Compound, Space group, System, Theory, Density of states N(E) averaged over approximately EF ± 0.2 eV [states/eV per atom]
gray As, R-3m, at 1 GPa, rev-vdW-DF2, 0.065